Simulation summary

PET-MAD-S 1.6 (machine-learned potential) predicts that the ordered Ga₀.₂Al₀.₈P₀.₂As₀.₈(100) surface (Imm2) (6.0 Å film) has a surface energy γ of 0.89 J/m2. PBEsol predicts that the anti-CdCl2-type Y₂C(10-11) surface (9.1 Å film) has a surface energy γ of 1.28 J/m2. HSE06 gives the (010) surface of In2MnNiO6 (P21/c) (10.6 Å film) a surface energy γ of 1.38 J/m2. r2SCAN gives the (110) surface of Sc3Se2S2 (C2/m) (3.5 Å film) a surface energy γ of 0.82 J/m2. r2SCAN+D3(BJ) predicts that a (010)-oriented surface of calcium zirconium oxide (CaZrO₃) (Cmcm) (5.2 Å film) has a surface energy γ of 2.06 J/m2. optB88-vdW gives a (101)-oriented surface of yttrium scandium tin oxide (Y₂Sc₄Sn₃O₂) (I4/mmm) (12.8 Å film) (remark: doubtful: it includes the strain energy of another functional's geometry) a surface energy γ of 1.32 J/m2. WC predicts that a (110)-oriented surface of zirconium titanium niobium nitride (ZrTiNbN₃) (I4mm) (4.4 Å film) (remark: doubtful: it includes the strain energy of another functional's geometry) has a surface energy γ of 1.58 J/m2. SCAN+rVV10 predicts that the (100) surface of NaLiZnO2 (C2/m) (5.3 Å film) (remark: doubtful: it includes the strain energy of another functional's geometry) has a surface energy γ of 0.64 J/m2. HSE06 predicts that the (10-11) surface of W6Ni7 (R-3m) (4.0 Å film) (remark: doubtful: it includes the strain energy of another functional's geometry) has a surface energy γ of 3.08 J/m2. r2SCAN predicts that a (010)-oriented surface of cesium lithium cadmium oxide (CsLiCdO₂) (P-1) (22.5 Å film) has a surface energy γ of 0.57 J/m2. PBEsol predicts that the (110) surface of Ba3Au4Cu2 (C2/m) (8.5 Å film) has a surface energy γ of 0.76 J/m2. HSE12 gives a (101)-oriented surface of strontium gallium aluminum selenide (SrGaAlSe₄) (P4/nbm) (12.0 Å film) (remark: doubtful: it includes the strain energy of another functional's geometry) a surface energy γ of 0.58 J/m2. MACE-MPA-0 (machine-learned potential) gives the intermetallic CoPt₂Ni₄(100) surface (C2/m) (8.4 Å film) a surface energy γ of 2.16 J/m2. r2SCAN gives the B1 GaP(001) surface (12.7 Å film) a surface energy γ of 0.45 J/m2. As measured, GaP (F-43m) has a surface energy of 2.6 J/m² (single crystal, (100) face, indentation bend fracture). LDA predicts that the In₂AlPSb₂(100) surface (I-4m2) (8.8 Å film) (remark: doubtful: it includes the strain energy of another functional's geometry) has a surface energy γ of 0.62 J/m2. HSE06 predicts that the YSeO₃F(010) surface (P2₁/m) (10.5 Å film) has a surface energy γ of 0.44 J/m2. PBEsol gives a (100)-oriented surface of beryllium mercury sulfide (BeHgS₂) (Pna2₁) (9.6 Å film) a surface energy γ of 0.38 J/m2. PBEsol gives the ordered LaIn₀.₂₅Ga₀.₇₅(11-20) surface (R-3m) (10.6 Å film) (remark: doubtful: the cells may differ in a second way, such as a distortion that only some of them made, so their differences needn't come from the stated change) a surface energy γ of 0.89 J/m2. PET-OMat-S (machine-learned potential) predicts that the intermetallic TaFe₄Al₃(110) surface (P4/mmm) (4.1 Å film) has a surface energy γ of 1.90 J/m2. r2SCAN predicts that a (010)-oriented surface of cesium beryllium oxide (Cs₂BeO₂) (C2/m) (8.8 Å film) has a surface energy γ of 0.21 J/m2. r2SCAN gives the intermetallic Ir₄PtAl₅(110) surface (P4/mmm) (4.1 Å film) a surface energy γ of 2.27 J/m2. PBEsol gives the intermetallic Ti₇Mn₂(001) surface (C2/m) (17.9 Å film) a surface energy γ of 1.93 J/m2. optB86b-vdW predicts that the rock-salt PuSb(001) surface (9.2 Å film) (remark: doubtful: it includes the strain energy of another functional's geometry) has a surface energy γ of 0.89 J/m2. r2SCAN+SOC predicts that a (010)-oriented surface of lanthanum sulfide (La₂S₃) (C2/m) (6.3 Å film) (remark: doubtful: it includes the strain energy of another functional's geometry) has a surface energy γ of 0.49 J/m2.